Simulation summary

Calculations on B3 Ba1 Li1 S6 (space group Cc, no. 9) (+1% biaxial strain in the (001) plane) with DFT (PBE) yield a longest distance from B to its first shell of neighbours of 1.837 Å and a strain normal to the (001) plane of -1.233 %.

Calculations on FeNiB2 (space group Imma) with DFT (PBEsol) yield a longest distance from B to its first shell of neighbours of 2.155 Å.

Calculations on chromium tetraboride (space group Immm, no. 71) (+2% biaxial strain in the (010) plane) with DFT (PBEsol) yield a longest distance from B to its first shell of neighbours of 1.846 Å and a strain normal to the (010) plane of -0.614 %.

With r2SCAN meta-GGA, we obtain for yttrium metaborate (space group Ibam, no. 72) (-2.4% biaxial strain in the (100) plane) a longest distance from B to its first shell of neighbours of 1.455 Å and a strain normal to the (100) plane of 1.702 %.

Calculations on B27 iron monoboride (+1% biaxial strain in the (001) plane) with DFT (PBE) yield a longest distance from B to its first shell of neighbours of 1.800 Å and a strain normal to the (001) plane of -0.740 %.

With rev-vdW-DF2, we obtain for B2 N1 P1 (space group Pmm2, no. 25) (at 1.5 GPa) a longest distance from B to its first shell of neighbours of 1.552 Å and a change in volume of -4.616 %.

With DFT (PBE), we obtain for Mg3FeB8 (space group Cmmm) a longest distance from B to its first shell of neighbours of 1.798 Å.

With DFT (PBEsol), we obtain for MnFeB2 (space group P21/m) (+0.5% biaxial strain in the (001) plane) a longest distance from B to its first shell of neighbours of 1.802 Å and a strain normal to the (001) plane of -0.534 %.

Calculations on Co4B3 (space group C2/c) (+1.5% uniaxial strain along [010]) with DFT (PBEsol) yield a longest distance from B to its first shell of neighbours of 2.335 Å and a mean transverse strain of -0.500 %.

Calculations on CoNi3B2 (space group Fmm2) with DFT (PBE) yield a longest distance from B to its first shell of neighbours of 2.141 Å.

With DFT (PBEsol), we obtain for kotoite-type Mg3B2O6 (-4.5% biaxial strain in the (010) plane) a longest distance from B to its first shell of neighbours of 1.385 Å and a strain normal to the (010) plane of 3.142 %.

With r2SCAN meta-GGA, we obtain for B8 La1 Th1 W2 (space group Amm2, no. 38) a longest distance from B to its first shell of neighbours of 1.989 Å.

With DFT (PBE), we obtain for As3 B5 N2 (space group Imm2, no. 44) (at 16 GPa) a longest distance from B to its first shell of neighbours of 1.714 Å and a change in volume of -7.395 %.

With DFT (PBEsol), we obtain for RuB2 (space group Pmmn) (-2.4% uniaxial strain along [100]) a longest distance from B to its first shell of neighbours of 1.860 Å and a mean transverse strain of 0.515 %.

Calculations on B1 Re3 (space group Cmcm, no. 63) (+2% uniaxial strain along [100]) with DFT (PBE) yield a longest distance from B to its first shell of neighbours of 2.260 Å and a mean transverse strain of -0.619 %.

With PBE+D3(BJ), we obtain for Al1 B3 N4 (space group Imm2, no. 44) (at 4 GPa) a longest distance from B to its first shell of neighbours of 1.566 Å and a change in volume of -8.820 %.

With rev-vdW-DF2, we obtain for Al1 B5 N6 (space group Amm2, no. 38) a longest distance from B to its first shell of neighbours of 1.540 Å.

With r2SCAN meta-GGA, we obtain for FeB2 (space group Pnma) (+2% biaxial strain in the (010) plane) a longest distance from B to its first shell of neighbours of 2.262 Å and a strain normal to the (010) plane of -0.791 %.

With PBE+D3(BJ), we obtain for B3 Ga1 N2 P2 (space group Cm, no. 8) (-2% biaxial strain in the (001) plane) a longest distance from B to its first shell of neighbours of 1.641 Å and a strain normal to the (001) plane of 1.047 %.

With DFT (PBE), we obtain for FeCoB2 (space group Amm2) (+2% uniaxial strain along [100]) a longest distance from B to its first shell of neighbours of 1.858 Å and a mean transverse strain of -0.796 %.

Calculations on WGa2B2 (space group Imm2) (-0.8% biaxial strain in the (100) plane) with DFT (PBE) yield a longest distance from B to its first shell of neighbours of 1.705 Å and a strain normal to the (100) plane of 0.524 %.